{"compound": "SrCu2Se2", "space_group": "C2/c", "method": "hybrid DFT (HSE06)", "calculated band gap [eV]": 1.56}
{"compound": "Sc4In3Se", "space_group": "Cmmm", "method": "DFT (PBEsol)", "volume [Å³ per atom]": 22.9}
{"compound": "rhombohedral Mo-Pd compound MoPd4", "space_group": "R-3m, rhombohedral", "method": "DFT (r2SCAN)", "elastic constant C33 [GPa]": 348.4, "elastic constant C44 [GPa]": 58.23, "Poisson's ratio (Hill average)": 0.380, "longitudinal speed of sound in a polycrystal [km/s]": 4.846, "transverse speed of sound in a polycrystal [km/s]": 2.130, "elastic Debye temperature [K]": 290.4}
{"compound": "rhombohedral LaF2I", "space_group": "R-3m, rhombohedral", "system": "-3% biaxial strain parallel to (0001)", "method": "HSE06+D3", "calculated smallest direct gap [eV]": 4.525}
{"compound": "tetragonal Ba4Zr3O10 (barium zirconium oxide)", "space_group": "I4/mmm, tetragonal", "system": "under 4 GPa", "method": "rigid-ion Morse (force field)", "volume [Å³ per atom]": 15.3}
{"compound": "tetragonal magnesium fluorozirconate", "space_group": "P4/mmm, tetragonal", "system": "+2.4% biaxial strain parallel to (001)", "method": "DFT (PBEsol)", "volume [Å³ per atom]": 17.4}
{"compound": "tetragonal Sr4Bi2O (strontium bismuth oxide)", "space_group": "I4mm, tetragonal", "method": "DFT (PBEsol)", "bulk modulus [GPa]": 38}
{"compound": "tetragonal Ni-Ag-Ga compound NiAgGa4", "space_group": "P4/mmm, tetragonal", "system": "[001] axis strained uniaxially by -1%", "method": "DFT (PBEsol)", "density of states within about 0.2 eV of the Fermi level [states/eV per atom]": 0.344, "uniaxial stress, positive in tension [GPa]": -0.434}
{"compound": "Ta2Sn3Te10", "space_group": "P-3m1", "method": "r²SCAN+rVV10", "lattice constant a [Å]": 3.966, "lattice constant c [Å]": 33.83, "density [g/cm³]": 7.184, "mean distance to the nearest neighbour [Å]": 2.889}
{"compound": "trigonal Zr3TiC2Sn2", "space_group": "P3m1, trigonal", "system": "[11-20] axis strained uniaxially by +1.2%", "method": "DFT (PBEsol)", "volume [Å³ per atom]": 16.9}
{"compound": "orthorhombic titanium monosilicide", "space_group": "Cmmm, orthorhombic", "system": "[001] axis strained uniaxially by +1%", "method": "DFT (r2SCAN)", "volume [Å³ per atom]": 14.4}
{"compound": "rhombohedral silicon monophosphide", "space_group": "R3m, rhombohedral", "method": "DFT (LDA)", "elastic constant C44 [GPa]": 16.24, "Poisson's ratio (Hill average)": 0.208}